First-principles data

Q: What does B3PW91 give for AgScSe2 (space group P3m1)?
A: The calculated smallest direct gap is 2.777 eV.

Task: estimate the DFT (r2SCAN) result for Pt2Cu3 (space group C2/m).
Answer: mean distance from the Pt site to its 12 nearest neighbours 2.657 Å

Q: What does hybrid DFT (HSE06) give for Zn3Cd3S4Se2 (space group P3m1)?
A: The calculated band gap is 2.2 eV.

Q: What does r²SCAN+rVV10 give for TaScMg2O6 (space group R3)?
A: The volume is 11 Å³ per atom.

Task: estimate the SCAN result for Zr2N (space group P4_2/mnm) (on the lattice of Ti2N).
Answer: density of states within about 0.2 eV of the Fermi level 0.491 states/eV per atom

Task: estimate the r²SCAN+D4 result for Cu2LuLaO2Se2 (space group P4mm).
Answer: static permittivity 20

Q: What does rev-vdW-DF2 give for Pb4Ge3Sn (space group R3m)?
A: The calculated band gap is 0.0 eV.

Q: What does DFT (r2SCAN) give for Al2PtSr (space group R3m) (remark: doubtful)?
A: The resistivity times mean free path, ρλ (along c) is 16.53 10⁻¹⁶ Ω m².